Calculated properties

Q: What does TASK on r2SCAN geometries give for germanium (space group Fd-3m) with a substitutional cadmium concentration of 1.4×10²¹ atoms/cm³ (3.12 at.%) (periodic dopants in charge state q = 0, undoped lattice parameters from r2SCAN, w/o SOC, CB edge taken as Ec(L)) (remark: not checked against measurements)?
A: The energy of the conduction valley at Γ relative to the band edge (undoped host) is -0.077 eV, the change on doping in the energy of the conduction valley at Γ relative to the band edge is 0.022 eV, the energy of the conduction valley at 0.81 of the way from Γ to X relative to the band edge (undoped host) is 0.439 eV and the change on doping in the energy of the conduction valley at 0.81 of the way from Γ to X relative to the band edge is -0.011 eV.

Q: What does TASK on r2SCAN geometries give for GaAlAs2 (P-4m2) with C on 6.25% of the As sites (1.4×10²¹ cm⁻³) (ordered alloy, periodic array of neutral dopants, at the undoped r2SCAN lattice, no spin-orbit coupling) (remark: not checked against measurements)?
A: The energy of the conduction valley at Γ relative to the band edge (undoped host) is 0.159 eV, the change on doping in the energy of the conduction valley at Γ relative to the band edge is -0.104 eV, the energy of the conduction valley at 0.94 of the way from Γ to M relative to the band edge (undoped host) is 0.352 eV and the change on doping in the energy of the conduction valley at 0.94 of the way from Γ to M relative to the band edge is 0.043 eV.

Q: What does TASK on r2SCAN geometries give for beryllium-doped GaAlAs₂ (P-4m2) with [Be_Al] = 1.4×10²¹ cm⁻³ (12.5% of that sublattice) (ordered alloy phase, periodic dopants in the neutral charge state, undoped r2SCAN lattice vectors, spin-orbit effects omitted) (remark: not checked against measurements)?
A: The energy of the conduction valley at Γ relative to the band edge (undoped host) is 0.159 eV, the change on doping in the energy of the conduction valley at Γ relative to the band edge is 0.012 eV, the energy of the conduction valley at 0.94 of the way from Γ to M relative to the band edge (undoped host) is 0.352 eV and the change on doping in the energy of the conduction valley at 0.94 of the way from Γ to M relative to the band edge is 0.025 eV.